LAK on r²SCAN geometries gives an O atom (bonded to 3 Ga; 2.76 Å from the defect) at an O vacancy holding one H (charge -1; as H on metal; the missing O was bonded to 1 In, 1 Ga and 2 Zn; nearest metals Zn at 1.9 Å, Ga at 1.9 Å, In at 2.3 Å, Zn at 2.4 Å and Ga at 3.5 Å) in low-density amorphous InGaZnO$_{4}$ (5.53 g/cm³) (remark: such values missed their lab check; a learned potential made the glass; it may ionize in a larger cell; metals trap two of the electrons, and in HSE06 such forms are almost never as stable as charge +1) a quadrupole coupling C_Q of ¹⁷O of 5.07 MHz.